Calculated properties

| Formula | Space group | Theory | Imaginary part of the dielectric constant due to interband transitions at 0.5 eV | Imaginary part of the dielectric constant due to interband transitions at 0.75 eV | Imaginary part of the dielectric constant due to interband transitions at 1 eV | Imaginary part of the dielectric constant due to interband transitions at 1.25 eV | Imaginary part of the dielectric constant due to interband transitions at 1.5 eV | Imaginary part of the dielectric constant due to interband transitions at 2 eV |
|---|---|---|---|---|---|---|---|---|
| Ca6Au5In | Cmmm, #65 | r²SCAN | 99 | 40 | 16 | 8.4 | 5.7 | 3.9 |